Simulation summary

formula	space group	method	remark	energy of mixing from Zr3S2Se4 and Zr3S2Te4 in the R3 structure [meV/atom]
S2Se2Te2Zr3	#1	DFT (r2SCAN)	doubtful: it includes the strain energy of another functional's geometry	4.153